{"compound": "Al3BC", "space_group": "P63/mmc", "system": "holes", "method": "HSE06 + SOC", "thermopower at 900 K for a doping level of 1e+18 cm⁻³ [μV K⁻¹]": 562, "thermopower at 900 K for a doping level of 1e+19 cm⁻³ [μV K⁻¹]": 473, "thermopower at 900 K for a doping level of 1e+20 cm⁻³ [μV K⁻¹]": 278, "thermopower at 900 K for a doping level of 1e+21 cm⁻³ [μV K⁻¹]": 100}
{"compound": "CaGeZn", "space_group": "P63/mmc, No. 194", "system": "n-type conduction", "method": "HSE06 + SOC", "thermopower at 900 K for a doping level of 1e+18 cm⁻³ [μV K⁻¹]": -29, "thermopower at 900 K for a doping level of 1e+19 cm⁻³ [μV K⁻¹]": -33, "thermopower at 900 K for a doping level of 1e+20 cm⁻³ [μV K⁻¹]": -69, "thermopower at 900 K for a doping level of 1e+21 cm⁻³ [μV K⁻¹]": -145}
{"compound": "AlPSi", "space_group": "P3m1, No. 156", "system": "n-type conduction", "method": "HSE06 + SOC", "thermopower at 900 K for a doping level of 1e+18 cm⁻³ [μV K⁻¹]": -645, "thermopower at 900 K for a doping level of 1e+19 cm⁻³ [μV K⁻¹]": -448, "thermopower at 900 K for a doping level of 1e+20 cm⁻³ [μV K⁻¹]": -256, "thermopower at 900 K for a doping level of 1e+21 cm⁻³ [μV K⁻¹]": -109}
{"compound": "ordered InAs0.875P0.125", "space_group": "F-43m, No. 216", "system": "hole transport", "method": "r²SCAN + SOC", "remark": "The undoped crystal's own electrons and holes change the coefficient by 10 μV/K or more up to 10¹⁸ per cm³ at 300 K, up to 10¹⁹ at 600 K and up to 10¹⁹ at 900 K, and the second set's often at heavier doping and lower temperature too. Those values, of which some even have their sign reversed, hang on the gap, and on giving electrons and holes the same relaxation time. r2SCAN usually makes a gap too narrow. HSE06 gives these bands a gap of 0.47 eV", "thermopower at 900 K for a doping level of 1e+18 cm⁻³ [μV K⁻¹]": -76, "thermopower at 900 K for a doping level of 1e+19 cm⁻³ [μV K⁻¹]": 158, "thermopower at 900 K for a doping level of 1e+20 cm⁻³ [μV K⁻¹]": 245, "thermopower at 900 K for a doping level of 1e+21 cm⁻³ [μV K⁻¹]": 103}
{"compound": "stannite CuGaSe4Zn2", "system": "n-type conduction", "method": "HSE06 + SOC", "thermopower at 900 K for a doping level of 1e+18 cm⁻³ [μV K⁻¹]": -380, "thermopower at 900 K for a doping level of 1e+19 cm⁻³ [μV K⁻¹]": -194, "thermopower at 900 K for a doping level of 1e+20 cm⁻³ [μV K⁻¹]": -68}
{"compound": "Ba2CaO3", "space_group": "P-3m1, No. 164", "system": "hole transport", "method": "HSE06 + SOC", "thermopower at 900 K for a doping level of 1e+18 cm⁻³ [μV K⁻¹]": 876, "thermopower at 900 K for a doping level of 1e+19 cm⁻³ [μV K⁻¹]": 677, "thermopower at 900 K for a doping level of 1e+20 cm⁻³ [μV K⁻¹]": 479, "thermopower at 900 K for a doping level of 1e+21 cm⁻³ [μV K⁻¹]": 283}
{"compound": "AsLaO2Ti", "space_group": "Cmcm, No. 63", "system": "hole transport", "method": "r²SCAN + SOC", "remark": "The undoped crystal's own electrons and holes change the coefficient by 10 μV/K or more up to 10¹⁹ per cm³ at 300 K, up to 10²⁰ at 600 K and up to 10²⁰ at 900 K, and the second set's often at heavier doping and lower temperature too. Those values, of which some even have their sign reversed, hang on the overlap, and on giving electrons and holes the same relaxation time. r2SCAN can close a real gap. HSE06 gives these bands a gap of 0.04 eV", "thermopower at 900 K for a doping level of 1e+18 cm⁻³ [μV K⁻¹]": -16, "thermopower at 900 K for a doping level of 1e+19 cm⁻³ [μV K⁻¹]": -7, "thermopower at 900 K for a doping level of 1e+20 cm⁻³ [μV K⁻¹]": 52}
{"compound": "ordered Hg0.5Cd0.5S", "space_group": "P3m1, No. 156", "system": "n-type conduction", "method": "r²SCAN + SOC", "remark": "The undoped crystal's own electrons and holes change the coefficient by 10 μV/K or more up to 10¹⁸ per cm³ at 900 K, and the second set's often at heavier doping and lower temperature too. Those values hang on the gap, and on giving electrons and holes the same relaxation time. r2SCAN usually makes a gap too narrow. HSE06 gives these bands a gap of 1.17 eV", "thermopower at 900 K for a doping level of 1e+18 cm⁻³ [μV K⁻¹]": -277, "thermopower at 900 K for a doping level of 1e+19 cm⁻³ [μV K⁻¹]": -163}
{"compound": "magnesium germanium phosphide", "space_group": "P-4m2, No. 115", "system": "n-type conduction", "method": "HSE06 + SOC", "thermopower at 900 K for a doping level of 1e+18 cm⁻³ [μV K⁻¹]": -512, "thermopower at 900 K for a doping level of 1e+19 cm⁻³ [μV K⁻¹]": -343, "thermopower at 900 K for a doping level of 1e+20 cm⁻³ [μV K⁻¹]": -168}
{"compound": "Na2Si2O5", "space_group": "P21/c", "system": "holes", "method": "r²SCAN + SOC", "remark": "The holes are so heavy that they may hop rather than move in bands, which the calculation assumes", "thermopower at 900 K for a doping level of 1e+18 cm⁻³ [μV K⁻¹]": 864, "thermopower at 900 K for a doping level of 1e+19 cm⁻³ [μV K⁻¹]": 666, "thermopower at 900 K for a doping level of 1e+20 cm⁻³ [μV K⁻¹]": 468, "thermopower at 900 K for a doping level of 1e+21 cm⁻³ [μV K⁻¹]": 268}
{"compound": "ordered Sn0.5Ge0.5Te", "space_group": "Pm, No. 6", "system": "hole transport", "method": "r²SCAN + SOC", "remark": "The undoped crystal's own electrons and holes change the coefficient by 10 μV/K or more up to 10¹⁸ per cm³ at 300 K, up to 10¹⁹ at 600 K and up to 10¹⁹ at 900 K, and the second set's often at heavier doping and lower temperature too. Those values hang on the gap, and on giving electrons and holes the same relaxation time. r2SCAN usually makes a gap too narrow. HSE06 gives these bands a gap of 0.16 eV", "thermopower at 900 K for a doping level of 1e+19 cm⁻³ [μV K⁻¹]": 169, "thermopower at 900 K for a doping level of 1e+20 cm⁻³ [μV K⁻¹]": 223, "thermopower at 900 K for a doping level of 1e+21 cm⁻³ [μV K⁻¹]": 89}
{"compound": "NaSCN", "space_group": "Pnma", "system": "holes", "method": "r²SCAN + SOC", "thermopower at 900 K for a doping level of 1e+18 cm⁻³ [μV K⁻¹]": 773, "thermopower at 900 K for a doping level of 1e+19 cm⁻³ [μV K⁻¹]": 575, "thermopower at 900 K for a doping level of 1e+20 cm⁻³ [μV K⁻¹]": 377, "thermopower at 900 K for a doping level of 1e+21 cm⁻³ [μV K⁻¹]": 185}
{"compound": "InI", "space_group": "Cmcm", "system": "electrons", "method": "r²SCAN + SOC", "thermopower at 900 K for a doping level of 1e+18 cm⁻³ [μV K⁻¹]": -551, "thermopower at 900 K for a doping level of 1e+19 cm⁻³ [μV K⁻¹]": -356, "thermopower at 900 K for a doping level of 1e+20 cm⁻³ [μV K⁻¹]": -189, "thermopower at 900 K for a doping level of 1e+21 cm⁻³ [μV K⁻¹]": -108}
{"compound": "CsCu3O2", "space_group": "P-3m1, No. 164", "system": "n-type conduction", "method": "r²SCAN + SOC", "thermopower at 900 K for a doping level of 1e+18 cm⁻³ [μV K⁻¹]": -733, "thermopower at 900 K for a doping level of 1e+19 cm⁻³ [μV K⁻¹]": -535, "thermopower at 900 K for a doping level of 1e+20 cm⁻³ [μV K⁻¹]": -339, "thermopower at 900 K for a doping level of 1e+21 cm⁻³ [μV K⁻¹]": -154}
{"compound": "Al3Cs2F12Na", "space_group": "R-3m, No. 166", "system": "hole transport", "method": "HSE06 + SOC", "remark": "The holes are so heavy that they may hop rather than move in bands, which the calculation assumes", "thermopower at 900 K for a doping level of 1e+18 cm⁻³ [μV K⁻¹]": 920, "thermopower at 900 K for a doping level of 1e+19 cm⁻³ [μV K⁻¹]": 721, "thermopower at 900 K for a doping level of 1e+20 cm⁻³ [μV K⁻¹]": 523, "thermopower at 900 K for a doping level of 1e+21 cm⁻³ [μV K⁻¹]": 325}
{"compound": "Ca6Ge2O", "space_group": "Fm-3m, No. 225", "system": "hole transport", "method": "r²SCAN + SOC", "remark": "The undoped crystal's own electrons and holes change the coefficient by 10 μV/K or more up to 10¹⁹ per cm³ at 600 K and up to 10²⁰ at 900 K, and the second set's often at heavier doping and lower temperature too. Those values, of which some even have their sign reversed, hang on the gap, and on giving electrons and holes the same relaxation time. r2SCAN usually makes a gap too narrow. HSE06 gives these bands a gap of 0.79 eV", "thermopower at 900 K for a doping level of 1e+18 cm⁻³ [μV K⁻¹]": -259, "thermopower at 900 K for a doping level of 1e+19 cm⁻³ [μV K⁻¹]": -189, "thermopower at 900 K for a doping level of 1e+20 cm⁻³ [μV K⁻¹]": 334, "thermopower at 900 K for a doping level of 1e+21 cm⁻³ [μV K⁻¹]": 220}